DFT-LDA predicts that orthorhombic MoW$_3$N$_4$ (No. 31) has a formation energy of -0.56 eV/atom.

GFN1-xTB (tight binding) gives Al8As7P (P3m1) a shear modulus (Hill average) of 29.05 GPa, a Young's modulus (Hill average) of 76.21 GPa, a highest zone-centre vibration of the computed cell of 400.8 cm⁻¹, an energy of mixing from AlAs and AlP in the P63mc structure of -11.48 meV/atom, a Poisson's ratio (Hill average) of 0.312 and a Vickers hardness (empirical estimate) of 4.387 GPa.

DFT (PBE) predicts that a N-for-C substitution (N$_{C}$) in tetragonal niobium(IV) carbide (No. 139) (under +1.6% of biaxial strain in the (001) plane, 1 in 16) has a substitution energy of -1.02 eV.

PET-OMAD-S (machine-learned potential) predicts that cubic AgSe$_3$ (No. 229) has a formation energy of -0.01 eV/atom.

vdW-DF-C09 predicts that a Sb-on-Mo substitution (next to 6 Te) in Mo2SSeTe2 (P3m1, trigonal) (1-in-8 replacement) (remark: doubtful: it includes the strain energy of another functional's geometry) has a substitution energy of 2.98 eV.

HSE06@PBE gives a (110) slab of orthorhombic SnZrS$_4$ (No. 74) (7.7 Å film) an ionization potential of 6.76 eV.

DFT (PBEsol) predicts that the point defect Ge(Te)^{×} (next to 3 Bi and 3 Sb) in a sheet of GeBiSbTe4 (simulation box of 28 atoms) (remark: doubtful) has a work function of 4.81 eV.

optB86b-vdW predicts that a two-dimensional crystal of tetragonal nickel(II) selenide (No. 129) (2 layers) has a density of states within about 0.2 eV of the Fermi level of 1.206 states/eV per atom.

Measurements on unstrained AuHf2 (C11b, I4/mmm) find a = 3.231, c = 11.606 Å. DFT (PBEsol) predicts that tetragonal AuHf$_2$ (No. 139) (under -0.75% of biaxial strain in the (001) plane) has a lattice constant a of 3.185 Å and a lattice constant c of 11.67 Å.

DFT-LDA predicts that CuAuSn (I4/mmm) (remark: doubtful: it includes the strain energy of another functional's geometry) has a formation energy of -0.09 eV/atom.

DFT (PBEsol) predicts that a (110) slab of chalcopyrite copper indium selenide (4.1 Å film) has a mean distance to the nearest neighbour of 2.418 Å, a distance between the film's outermost nuclei of 2.686 Å and a shortest distance between two atoms of 2.314 Å.

DFT (PBE) predicts that the (100) surface of MgNb2O6 (P-421m) (4.8 Å film) has an ionization potential of 8.19 eV.